Calculated properties

prereaction complex for gas-phase formation of Zr(CH3O)3Cl and HCl from Zr(CH3O)2Cl2 and CH3OH by protonolysis, singlet; ωB97X-D3(BJ); zirconium–chlorine distance for the bond that the reaction cleaves: 2.43 Å; Mayer bond order of the reaction's scissile Zr–Cl bond: 0.84; hydrogen–oxygen distance for the bond that the reaction cleaves: 0.97 Å; Mayer bond order of the reaction's scissile H–O bond: 0.94; distance between the Zr and O atoms that become bonded in the reaction: 2.34 Å; Mayer bond order (MBO) of the Zr–O bond created during the reaction: 0.27
transition state for the protolysis reaction ZrCl4 + CH3C(O)OH → Zr(CH3C(O)O)Cl3 + HCl in the gas phase, singlet path; ωB97X-D3(BJ); d(Zr–Cl) of the breaking bond: 2.77 Å; MBO of the breaking Zr–Cl bond: 0.39; d(H–O) of the breaking bond: 1.60 Å; MBO of the breaking H–O bond: 0.12; Zr-O distance (forming bond): 2.08 Å; MBO of the forming Zr–O bond: 0.82
product adduct in the gas-phase ligand-exchange reaction of ZrCl4 with In(CH3)3 to give Zr(CH3)Cl3 and In(CH3)2Cl, singlet; ωB97X-D3(BJ); zirconium–chlorine distance for the bond that the reaction cleaves: 2.57 Å; Mayer bond order of the reaction's scissile Zr–Cl bond: 0.59; indium–carbon distance for the bond that the reaction cleaves: 4.40 Å; Mayer bond order of the reaction's scissile In–C bond: 0.00; distance between the Zr and C atoms that become bonded in the reaction: 2.17 Å; Mayer bond order (MBO) of the Zr–C bond created during the reaction: 1.16